When an O atom (neighbours Ga at 1.85 Å (which has 3 O), Ga at 1.90 Å (5 O), Zn at 1.98 Å (5 O); 3.13 Å from the defect) at an O vacancy (charge +1; the missing O was bonded to 1 In, 1 Ga and 2 Zn; nearest metals Ga at 1.8 Å, Zn at 2.1 Å, Zn at 2.5 Å, In at 2.6 Å and Ga at 3.5 Å) in amorphous InGaZnO4 (cooled at 3 K/ps) is calculated with HSE06 on r2SCAN geometries (remark: not checked against measurements; a learned potential made the glass; it may ionize in a larger cell; this form is never the stable one in HSE06), the isotropic component of the ¹⁷O hyperfine tensor is -55.3 MHz, the smallest-magnitude principal component of the oxygen-17 hyperfine interaction is -45.0 MHz, the ¹⁷O HFC tensor principal value of intermediate magnitude is -45.3 MHz and the ¹⁷O hyperfine principal value (largest in magnitude) is -75.6 MHz.